r2SCAN+rVV10 gives GeO$_2$(110) (P4$_2$/mnm)/SiB$_3$(010) (Imma) a W$_{sep}$ of 1.67 J/m², a shortest interfacial contact distance of 1.70 Å and an interface dipole of 0.209 eV. r2SCAN+rVV10 predicts that NiSb(0001) (P6$_3$/mmc)/ThO$_2$(111) (Fm$\bar{3}$m) (remark: this method failed a lab check: work of separation) has a W$_{sep}$ of 2.18 J/m². r2SCAN+rVV10 predicts that SnO$_2$(110) (P4$_2$/mnm)/Si(110) (Fd$\bar{3}$m) has a W$_{sep}$ of 2.57 J/m², a shortest interfacial contact distance of 1.69 Å and an interface dipole of 0.864 eV. r2SCAN+rVV10 gives Hf$_2$Si(101) (I4/mcm)/AlN(11$\bar{2}$0) (P6$_3$mc), lattice match 2 (remark: this method failed a lab check: work of separation) a W$_{sep}$ of 2.39 J/m². r2SCAN+rVV10 gives InN(0001)A (P6$_3$mc)/CaMg$_2$N$_2$(0001) (P$\bar{3}$m1) a W$_{sep}$ of 2.31 J/m² and a shortest interfacial contact distance of 2.12 Å. r2SCAN+rVV10 predicts that Fm-3m LaMg3(110) on P63mc AlN(11-20) (remark: this method failed a lab check: work of separation) has a W$_{sep}$ of 1.77 J/m². r2SCAN+rVV10 predicts that TiN(100) (Fm$\bar{3}$m)/CrB(010) (Cmcm), lattice match 2 has a W$_{sep}$ of 2.61 J/m², a shortest interfacial contact distance of 2.13 Å and a work function difference (TiN minus CrB) of -1.44 eV. r2SCAN+rVV10 gives ZnSe(110) (F$\bar{4}$3m)/HgCdTe$_2$(100) (P$\bar{4}$m2) [zincblende (110)] a W$_{sep}$ of 0.165 J/m², a shortest interfacial contact distance of 2.73 Å and an interface dipole of 0.281 eV. r2SCAN+rVV10 gives ZrS$_2$(0001) (P$\bar{3}$m1)/AlP(110) (F$\bar{4}$3m) a W$_{sep}$ of 0.269 J/m², a shortest interfacial contact distance of 2.36 Å and an interface dipole of 0.0761 eV. r2SCAN+rVV10 predicts that ZnS(0001)A (P6$_3$mc) [4H polytype]/Li$_2$Te(111) (Fm$\bar{3}$m) has a W$_{sep}$ of 0.608 J/m², a shortest interfacial contact distance of 2.23 Å and an interface dipole of 0.669 eV. r2SCAN+rVV10 gives La$_2$O$_2$Se(01$\bar{1}$1) (P$\bar{3}$m1)/LiF(100) (Fm$\bar{3}$m) a W$_{sep}$ of 0.378 J/m², a shortest interfacial contact distance of 1.99 Å and an interface dipole of 0.442 eV. r2SCAN+rVV10 predicts that Mo$_2$B(001) (I4/mcm)/AlP(100) (F$\bar{4}$3m) (remark: this method failed a lab check: work of separation) has a W$_{sep}$ of 3.77 J/m².